tetragonal SnCaBa (P4/nmm) | PET-OMat-S (machine-learned potential) | G_Hill: 14.73 GPa | VRH Young's modulus: 36.64 GPa | elastic tensor component C11: 46.31 GPa | elastic tensor component C12: 6.93 GPa | elastic tensor component C13: 16.82 GPa | elastic tensor component C33: 41.08 GPa
orthorhombic Zn₃TeS₂ (I2₁2₁2₁) | PET-OMat-S (machine-learned potential) | G_Hill: 30.13 GPa | VRH Young's modulus: 77.98 GPa | isotropic Poisson ratio (VRH): 0.294 | longitudinal acoustic velocity (polycrystalline average): 4.472 km s⁻¹ | v_t (polycrystal): 2.415 km s⁻¹ | Debye characteristic temperature from elastic data: 291.9 K
monoclinic PdMnSr₄O₆ (C2/m) | PET-OMat-S (machine-learned potential) | G_Hill: 52.62 GPa | VRH Young's modulus: 133.0 GPa | highest Γ-point phonon frequency of the simulation cell: 565.1 1/cm | isotropic Poisson ratio (VRH): 0.264 | longitudinal acoustic velocity (polycrystalline average): 5.514 km s⁻¹ | v_t (polycrystal): 3.124 km s⁻¹
orthorhombic ZnHg₂Te₃ (Imm2) | Stillinger-Weber (force field) | G_Hill: 15.87 GPa | VRH Young's modulus: 42.62 GPa | isotropic Poisson ratio (VRH): 0.343 | longitudinal acoustic velocity (polycrystalline average): 2.999 km s⁻¹ | v_t (polycrystal): 1.465 km s⁻¹ | Debye characteristic temperature from elastic data: 154.7 K